## Pb4SSeTe2 (P3m1)
HSE03 results
remark: doubtful
mean electron effective mass: 0.28 m_e

## Cd2MgZn3S6 (P1)
r2SCAN results
lowest optical phonon at the zone centre (negative if imaginary): 54.62 cm⁻¹
mean electronic relative permittivity: 5.142
long-wavelength refractive index (mean over directions): 2.268